We ran AM05 on orthorhombic InAl3Mn2 [#69] (remark: doubtful: it includes the strain energy of another functional's geometry) and found that its energy of mixing from MnAl2 and MnIn2 in the P4/mmm structure is 40.44 meV/atom.
When Nb8Ag [I4/mmm] is calculated with PBEsol, the volume is 18 Å³ per atom.
When trigonal GaIn2La3 [#164] is calculated with LDA, the density of states within about 0.2 eV of the Fermi level is 0.604 states/eV per atom.
We ran PET-OMat-S (machine-learned potential) on monoclinic MnBaSO [#11] (-1% (010) biaxial strain) and found that its highest zone-centre vibration of the computed cell is 587.6 cm⁻¹, its energy relative to the unstrained cell is 1.899 meV/atom and its mean in-plane stress, positive in tension is -1.391 GPa.
We ran PBEsol on HfMo2N [Cmmm] and found that its calculated band gap is 0.0 eV.
We ran r2SCAN on tetragonal Co2LaGe2 [#139] (in the LaAu2Ge2 lattice) (remark: doubtful) and found that its Drude plasma energy (mean over directions) is 3.654 eV, its Drude plasma energy (in the basal plane) is 3.652 eV, its Drude plasma energy (along c) is 3.656 eV, its resistivity times mean free path, ρλ (mean over directions) is 20.43 10⁻¹⁶ Ω m², its resistivity times mean free path, ρλ (in the basal plane) is 19.21 10⁻¹⁶ Ω m² and its resistivity times mean free path, ρλ (along c) is 23.41 10⁻¹⁶ Ω m².
We ran r2SCAN+D3(BJ) on orthorhombic GaInS3 [#36] (+0.75% (010) biaxial strain) and found that its energy relative to the unstrained cell is 1.112 meV/atom and its mean in-plane stress, positive in tension is 1.048 GPa.
When rhombohedral RuCo3GeSi3 [#146] is calculated with PBEsol, the formation energy is -0.6 eV per atom.
We ran r2SCAN on Ca3Zn2Ga [P4/mmm] (+0.5% biaxial strain in the (100) plane) and found that its lowest optical phonon at the zone centre (negative if imaginary) is 83.92 cm⁻¹.
We ran SevenNet-0 (machine-learned potential) on Ba2SrSnO [P4/mmm] and found that its shear modulus (Hill average) is 18.24 GPa, its Young's modulus (Hill average) is 47.59 GPa, its highest zone-centre vibration of the computed cell is 231.2 cm⁻¹, its Poisson's ratio (Hill average) is 0.305, its longitudinal speed of sound in a polycrystal is 3.535 km/s and its transverse speed of sound in a polycrystal is 1.874 km/s.
We ran HSE06+BSE on trigonal yttrium oxyselenide [#164] (-2% [11-20] uniaxial strain) and found that its refractive index at 589 nm with excitons is 2.407.
When CrVO4-type indium vanadate is calculated with HSE06, the calculated smallest direct gap is 4.840 eV.
When orthorhombic Al5Rh3 [#35] is calculated with r2SCAN, the density is 6.515 g/cm³, the mean distance to the nearest neighbour is 2.528 Å, the lattice constant a is 5.783 Å, the lattice constant b is 7.170 Å, the lattice constant c is 5.454 Å and the mean distance from the Rh site to its 12 nearest neighbours is 2.733 Å.
When orthorhombic Al6Pt3NbTa2 [#65] is calculated with MS2 (remark: doubtful: it includes the strain energy of another functional's geometry), the formation energy is -0.6 eV per atom.
We ran PBEsol on tetragonal CuPd2V [#123] and found that its phonon-limited resistivity at 300 K is 21 μΩ cm.
We ran HSE12s on PtPd2 [P-3m1] (+3% biaxial strain in the (0001) plane, other dimensions held) and found that its lowest optical phonon at the zone centre (negative if imaginary) is 71.06 cm⁻¹.
When Zr3Ti3MgSe2 [P-62m] is calculated with PBEsol, the elastic constant C33 is 170.9 GPa, the elastic constant C44 is 72.23 GPa, the Poisson's ratio (Hill average) is 0.299, the longitudinal speed of sound in a polycrystal is 5.677 km/s, the transverse speed of sound in a polycrystal is 3.042 km/s and the elastic Debye temperature is 386.7 K.
We ran HSE06 on Cs2TeS2 [Cmc21] and found that its lowest optical phonon at the zone centre (negative if imaginary) is 29.62 cm⁻¹.
We ran r2SCAN on RbLiSnCl6 [P312] (at 4 GPa) and found that its lattice constant a is 6.375 Å, its lattice constant c is 6.426 Å, its density is 3.112 g/cm³, its mean distance to the nearest neighbour is 2.498 Å, its shortest distance from Sn to its first shell of neighbours is 2.429 Å and its longest distance from Sn to its first shell of neighbours is 2.429 Å.
When cubic CdScLaZn [#216] is calculated with HSE03, the lowest optical phonon at the zone centre (negative if imaginary) is 90.56 cm⁻¹.
When trigonal Cd2MgSeTe2 [#156] is calculated with PBEsol, the volume is 32 Å³ per atom.
When cubic Mn4TiSc [#216] is calculated with PBEsol+DMFT, the largest lasting moment of a d shell in the paramagnet is 0.615 μB, the largest instantaneous moment of a d shell is 2.107 μB and the mass enhancement of the quasiparticles is 1.639.
When rhombohedral Ag4CaP2 [#166] is calculated with LDA, the density of states within about 0.2 eV of the Fermi level is 0.116 states/eV per atom.
When orthorhombic Si7C [#25] (+1.2% [010] uniaxial strain) is calculated with r2SCAN, the lattice constant a is 3.629 Å, the lattice constant b is 7.440 Å, the lattice constant c is 5.146 Å, the density is 2.493 g/cm³, the mean distance to the nearest neighbour is 2.143 Å and the shortest distance from Si to its first shell of neighbours is 1.942 Å.